HfTaNb (P3m1) | PET-OMat-S (machine-learned potential) (remark: without LO-TO splitting) | highest Γ-point phonon frequency 148 cm-1
Ca2In4OS7 (R3m) | SevenNet-0+D3(BJ) (machine-learned potential) | formation energy per atom -1.2 eV atom⁻¹
SnSiO4 (Cmmm), +1.5% shear strain between [001] and [010] | hybrid DFT (HSE06) | computed E_g 4.1 eV
BeCd3Te4 (I-42m) | DFT (PBEsol) | elastic modulus C33 60.18 GPa | elastic modulus C44 24.37 GPa | VRH Poisson's ratio 0.324 | longitudinal wave speed c_L in a polycrystal 3.472 km/s | aggregate shear-wave velocity V_S 1.773 km/s | θ_D from the mean sound velocity 189.0 K